First-principles data

Nb substituting for C in beta-carborundum (1E20 defects/cm3 of charge +1, Nb relaxes away from the ideal site, phonon scattering by carriers not included) was studied in PBEsol (partly with r2SCAN force constants) + T-matrix and Boltzmann transport (remark: the same calculation in r2SCAN missed its lab check on dopants that give free carriers; the defect's scattering is probably a little low; may not be converged in the phonon mesh; from a small supercell, whose images affect the defect strongly), where its lattice thermal conductivity suppression (1 − κL/κL,0) at room temperature equals 70 % and its defect contribution to the thermal resistivity at room temperature equals 4.7 m K/kW.
F on O's site in amorphous In-Ga-Zn oxide (In:Ga:Zn = 1:2:1) was studied in r²SCAN (remark: a learned potential made the glass; not checked against measurements; some of its traps are shallow in r2SCAN, and may ionise in a larger cell), where its site-to-site standard deviation of the +1/-1 thermodynamic transition level equals 0.22 eV.